First-principles data

wurtzite CoO(0001) with 5.7 bridging OH per nm² (a model of cobalt's native oxide), bis(dimethylamino)dimethylsilane adsorbed, 1.40 nm² cell by r2SCAN+rVV10 (remark: includes a rearrangement of the surface) -> minimum interatomic distance between Si of the adsorbed molecule and O of the substrate surface 1.84 Å, minimum interatomic distance between N of the adsorbed molecule and Co of the substrate surface 2.09 Å, adsorption-induced elongation of the molecule's longest-stretched Si-N bond 9 %, adsorbate net charge from Bader analysis 0.16 e